Simulation summary

ZrO₂ with the monoclinic P21/c structure, Yb acceptors on 18.8% of the cation sublattice, O-site vacancies (4.69%) providing charge compensation, fully relaxed, single Zr₂₆Yb₆O₆₁ SQS by LDA (remark: not checked against measurements; the monoclinic phase is strongly distorted) => shortest axis of the pseudocubic unit cell 5.143 Å, intermediate pseudocubic lattice parameter 5.145 Å, longest edge of the pseudocubic cell 5.268 Å
tetragonal (P42/nmc) HfO2 with Nb on 12.5% of the cation sites and N on 6.25% of the anion sites, stress-free, one quasi-random Hf28Nb4O60N4 cell by r2SCAN+rVV10 (remark: not checked against measurements) => shortest axis of the pseudocubic unit cell 5.047 Å, intermediate pseudocubic lattice parameter 5.048 Å, longest edge of the pseudocubic cell 5.198 Å
Gd-doped antipolar orthorhombic Pbca Hf₀.₅Zr₀.₅O₂ with 6.25% Gd on the cation sites and 1.56% charge-compensating O vacancies on the O sites, in-plane lattice fixed to the polar phase's (111) plane at +1% biaxial strain, most stable orientation of this phase, one Hf₁₅Zr₁₅Gd₂O₆₃ special quasirandom structure by r2SCAN (remark: not checked against measurements) => shortest axis of the pseudocubic unit cell 5.073 Å, intermediate pseudocubic lattice parameter 5.131 Å, longest edge of the pseudocubic cell 5.288 Å
Be-doped antipolar orthorhombic Pbca HfO₂ with 9.38% Be on the cation sites and 4.69% charge-compensating O vacancies on the O sites, fully relaxed, single Hf₂₉Be₃O₆₁ SQS by r2SCAN (remark: not checked against measurements) => shortest axis of the pseudocubic unit cell 5.012 Å, intermediate pseudocubic lattice parameter 5.076 Å, longest edge of the pseudocubic cell 5.203 Å